Calculated properties

- Sn2P3O10 (Cm, no. 8): TPSS (remark: doubtful: the average over energy may be far from the value at the Fermi level itself, and can even change the other way) density of states within about 0.4 eV of the Fermi level 0.228 states/eV per atom